Task: estimate the PBEsol result for a neutral vacancy on the In sublattice in InCoSb (space group F-43m, no. 216) (supercell size: 24 atoms).
Answer: DOS near E_F (about ±0.4 eV) 0.847 states/eV per atom

Q: What does r2SCAN+rVV10 give for Au substituting for Pd in V7Pd (space group I4/mmm) (1 in 4)?
A: The DOS near E_F (about ±0.4 eV) is 0.985 states/eV per atom.

Q: What does rVV10 give for a Mo dopant on a Nb site in Heusler NbRu2Al (substituted fraction x = 1/8)?
A: The DOS near E_F (about ±0.4 eV) is 0.258 states/eV per atom.

Task: estimate the MS-PBEl result for a Pt dopant on a Ni site in ScRhNi4 (space group F-43m, no. 216) (substituted fraction x = 1/16).
Answer: DOS near E_F (about ±0.4 eV) 1.195 states/eV per atom, spin polarization ratio near the Fermi energy -34.19 %, net μ_spin per cell 9.023 μB and largest single-site spin moment (m_max) 0.538 μB

Task: estimate the LDA result for MgHfAl2 (space group P4/mmm, no. 123).
Answer: DOS near E_F (about ±0.4 eV) 0.346 states/eV per atom

Q: What does HSE06 give for a Cu dopant on a Si site in ε-FeSi-type nickel monosilicide (substituted fraction x = 1/16)?
A: The DOS near E_F (about ±0.4 eV) is 0.206 states/eV per atom.

Q: What does r2SCAN+rVV10 give for a neutral Te vacancy (site 1 of 3) in TaW3S5Te3 (space group Pm) (24-atom cell)?
A: The DOS near E_F (about ±0.4 eV) is 0.372 states/eV per atom.

Q: What does LDA give for lead(IV) oxide (space group Pnma, no. 62) (remark: doubtful: the average over energy may be far from the value at the Fermi level itself, and can even change the other way)?
A: The DOS near E_F (about ±0.4 eV) is 0.549 states/eV per atom.

Q: What does HSE06 give for a Fe dopant on a Pt site in BaPtGe3 (space group I4mm, no. 107) (substituted fraction x = 1/5)?
A: The DOS near E_F (about ±0.4 eV) is 0.294 states/eV per atom.

Q: What does LDA give for a Cd dopant on a Zn site in Cu6Zn (space group R-3, no. 148) (substituted fraction x = 1/4)?
A: The DOS near E_F (about ±0.4 eV) is 0.292 states/eV per atom.

Q: What does HSE06 give for a Ga dopant on a Ge site (site 1 of 2) in SrLaRu2Ge2 (space group P4mm, no. 99) (substituted fraction x = 1/8)?
A: The DOS near E_F (about ±0.4 eV) is 0.492 states/eV per atom.

Q: What does HSE06 give for a neutral Se-on-Ag antisite in Y4AgSeS2 (space group P2/m, no. 10) (supercell size: 32 atoms)?
A: The DOS near E_F (about ±0.4 eV) is 0.407 states/eV per atom.

Task: estimate the SOGGA11 result for an Al dopant on a Pt site in TaPt2 (space group I4/mmm, no. 139) (substituted fraction x = 1/18) (remark: doubtful: the average over energy may be far from the value at the Fermi level itself, and can even change the other way).
Answer: DOS near E_F (about ±0.4 eV) 0.356 states/eV per atom

Q: What does r2SCAN give for a Nb dopant on a Zr site in ZrTi3Au4 (space group P4mm, no. 99) (substituted fraction x = 1/4)?
A: The DOS near E_F (about ±0.4 eV) is 0.540 states/eV per atom.

Task: estimate the HISS result for Mo (space group Im-3m).
Answer: DOS near E_F (about ±0.4 eV) 0.418 states/eV per atom

Q: What does r2SCAN give for a neutral vacancy on the Ti sublattice (site 3 of 3) in MgTi5 (space group P-6m2, no. 187) (supercell size: 24 atoms)?
A: The DOS near E_F (about ±0.4 eV) is 1.132 states/eV per atom.

Q: What does vdW-DF-cx give for La3Ga3Al8 (space group Immm)?
A: The DOS near E_F (about ±0.4 eV) is 0.362 states/eV per atom.

Q: What does PBEsol give for a Cd dopant on an In site in Rh2PtIn (space group P4/mmm, no. 123) (substituted fraction x = 1/8)?
A: The DOS near E_F (about ±0.4 eV) is 0.929 states/eV per atom.

Q: What does vdW-DF2 give for an In dopant on a Ga site (4-fold site) in Sr2Au4Ga3Ge (space group C222, no. 21) (substituted fraction x = 1/9) (remark: doubtful: it relaxed to a cell whose proportions differ from the given one's by over 8%)?
A: The DOS near E_F (about ±0.4 eV) is 0.494 states/eV per atom.

Task: estimate the PBEsol result for an As dopant on a Si site in HfMnSi (space group Pnma, no. 62) (25% As-doped).
Answer: DOS near E_F (about ±0.4 eV) 0.675 states/eV per atom, net μ_spin per cell 6.579 μB and largest single-site spin moment (m_max) 1.937 μB

Q: What does HSE06 give for BaCaBi (space group P4/nmm)?
A: The DOS near E_F (about ±0.4 eV) is 1.076 states/eV per atom, the arithmetic mean of the Voigt and Reuss shear moduli is 10.97 GPa, the isotropic Young's modulus in the Voigt–Reuss–Hill (VRH) scheme is 28.16 GPa, the stiffness matrix element C11 is 42.56 GPa, the stiffness matrix element C12 is 16.71 GPa and the stiffness matrix element C13 is 13.08 GPa.

Task: estimate the HSE06 result for Ba3LaTi4O12 (space group P4/mmm, no. 123).
Answer: DOS near E_F (about ±0.4 eV) 0.174 states/eV per atom

Q: What does r2SCAN give for Y8RuCu2 (space group C2/m)?
A: The DOS near E_F (about ±0.4 eV) is 0.777 states/eV per atom.

Q: What does HSE06 give for Au substituting for Rh (site 1 of 2) in NbRh (space group Pmma) (1 in 12)?
A: The DOS near E_F (about ±0.4 eV) is 0.673 states/eV per atom.